Computed values

| crystal | case | method | remark | result |
|---|---|---|---|---|
| gaseous CF2ClBr | name: bromochlorodifluoromethane | r2SCAN-D4//ωB97X-D3(BJ) | this method's mean absolute error is over its lab check's limit | ionization energy without geometry relaxation 11.01 eV |
| gaseous WHF4 | name: tetrafluorohydridotungsten | PBE0-D3(BJ)//ωB97X-D3(BJ) | not checked against measurements | ionization energy without geometry relaxation 9.56 eV; AIE 8.88 eV; electron affinity (vertical) 1.58 eV; electron affinity E(optimized neutral) − E(optimized anion) 2.24 eV; anion vertical electron detachment energy (VEDE) 2.85 eV |
| gaseous GeH2(NMe2) | name: (dimethylamido)dihydridogermanium | B2GP-PLYP-D3(BJ)//ωB97X-D3(BJ) | not checked against measurements | ionization energy without geometry relaxation 7.11 eV; AIE 6.36 eV; electron affinity (vertical) 0.68 eV; electron affinity E(optimized neutral) − E(optimized anion) 1.44 eV; anion vertical electron detachment energy (VEDE) 2.31 eV |
| gaseous MoO2I2 | name: diiododioxomolybdenum | ωB97M-V//ωB97X-D3(BJ) | not checked against measurements | ionization energy without geometry relaxation 9.96 eV; AIE 9.88 eV; electron affinity E(optimized neutral) − E(optimized anion) 3.09 eV |